DFT results

| compound | case | theory | remark | result |
|---|---|---|---|---|
| pristine (010) facet of β-phase Ga₂O₃ | etch step *OH + *OH → *O + H2O(g) (H2O forming from OH and a neighbouring OH; once the site has reacted with 2 HCl), simulation cell of 1.37 nm² | r²SCAN+rVV10 | not checked against measurements; the initial surface may have a lower form; the surface is metastable, as it has a lower form | ΔE_rxn (to separated products) 2.50 eV; energy change to the adsorbed products prior to desorption 1.05 eV |
| low-cristobalite SiO₂(101) with 4.9 single silanol groups per square nanometre | reaction O-Zr(C5H5)(NMe2)2* + OH → O-Zr(C5H5)(NMe2)(OH)* + NMe2 (ligand's substitution by a radical; following O-H* + ZrCp(NMe2)3 → O-Zr(C5H5)(NMe2)2* + HNMe2; the grafted Zr is bonded to one O of the surface), A = 1.63 nm² per surface cell | ωB97M-V//r²SCAN+rVV10 | not checked against measurements | reaction energy after desorption of the gaseous product, relative to the separated reactants -1.60 eV |
| ZrF₄* → ZrF₃* + F* over the clean Al-terminated D023-ZrAl₃(110) surface | - | r²SCAN+rVV10//rev-vdW-DF2 | this method puts whole depositions too far uphill | ΔE_rxn (species adsorbed separately) 0.76 eV |
| CH₃C(CH₃)NCHCH₂_ads → CH₃C(CH₃)NCHCH_ads + H_ads on aluminum-terminated Ni₂Al₃(101̄1) | - | RPBE//rev-vdW-DF2 | not checked against measurements | ΔE_rxn (species adsorbed separately) 0.35 eV |